α-cristobalite SiO2(101) with 4.9 Cl per nm², Mo(CO)6 adsorbed, 1.63 nm² cell by transition-state theory on r2SCAN+rVV10 (remark: not checked against measurements) => decadic logarithm of the molecular desorption rate constant in s⁻¹ at 150 °C 12.5
bare ruthenium(0001), tetrakis(dimethylamido)hafnium adsorbed on a full inhibitor layer of 3-hexyne (bound by hexyne → C6H9* + ½ H2; 3.2 per nm²), less one molecule per cell,, simulation cell cross-section 1.57 nm² by transition-state theory on r2SCAN+rVV10 (remark: not checked against measurements; a better pose may have been missed; with estimated vibrations) => decadic logarithm of the molecular desorption rate constant in s⁻¹ at 150 °C 12.1
bare tungsten(110), bis(ethylbenzene)molybdenum adsorbed on a full inhibitor layer of butanal (bound by butanal → C4H7O* + ½ H2; 4.0 per nm²), simulation cell cross-section 1.48 nm² by transition-state theory on rev-vdW-DF2//r2SCAN+rVV10 (remark: not checked against measurements; with estimated vibrations) => decadic logarithm of the molecular desorption rate constant in s⁻¹ at 150 °C 11.8
β-Si₃N₄(0001) with surface group densities of 6.0 nm⁻² (OH) and 6.0 nm⁻² (NH), tricarbonyl(trimethylenemethane)ruthenium adsorbed on a full inhibitor layer of (dimethylamino)trimethylsilane (bound by SiMe3(NMe2) + H* → SiC3H9* + C2H7N; 2.0 per nm²), less one molecule per cell,, simulation cell cross-section 1.50 nm² by transition-state theory on rev-vdW-DF2//r2SCAN+rVV10 (remark: not checked against measurements; the slab has a lower form; with estimated vibrations) => decadic logarithm of the molecular desorption rate constant in s⁻¹ at 150 °C 12.1
amorphous Al2O3 with 7.2 OH per nm², Mo(CO)6 adsorbed on a full inhibitor layer of bis(dimethylamino)dimethylsilane (bound by SiMe2(NMe2)2 + H* → SiC4H12N* + C2H7N; 1.8 per nm²), 1.11 nm² cell by transition-state theory on rev-vdW-DF2//r2SCAN+rVV10 (remark: not checked against measurements; one patch of a glass that a learned potential made; the slab has a lower form; with estimated vibrations) => decadic logarithm of the molecular desorption rate constant in s⁻¹ at 150 °C 12.6